Computed values

Crystal	Space group	System	Functional	Remark	Result
CaPdPO₆	P312	-	TM	doubtful: the average over energy may be far from the value at the Fermi level itself, and can even change the other way	DOS within ~0.2 eV of E_F 0.682 states/eV per atom
Ni₂Ag₂In₅Bi	P3m1	+1.5% biaxial strain in the (0001) plane	r2SCAN+rVV10	doubtful	DOS within ~0.2 eV of E_F 0.424 states/eV per atom
Ga5As4Sb	R-3m	on the lattice of In5As4Sb	r2SCAN meta-GGA	doubtful	DOS within ~0.2 eV of E_F 0.419 states/eV per atom
PrRhNiPbSb	P4/nmm	-	PBEsol+SOC	-	DOS within ~0.2 eV of E_F 2.211 states/eV per atom; largest local magnetic moment (spin contribution) 1.967 μ_B; magnitude of the largest atomic orbital magnetic moment 1.761 μ_B